Simulation summary

We ran DFT (r2SCAN) on rhombohedral ZrMnZn3Cu (R3m) and found that its calculated bandgap energy is 0.0 eV.
When monoclinic PNBrCl (Cm) ((2,2) superlattice) is calculated with GLLB-SC, the calculated bandgap energy is 6.1 eV.
When trigonal CrMoAs4 (P-3m1) ((2,2) superlattice) is calculated with LAK, the calculated bandgap energy is 0.0 eV.
We ran HSEsol on monoclinic CdHgMg4S2Te3Se (Cm) ((2,2) superlattice) and found that its calculated bandgap energy is 1.3 eV.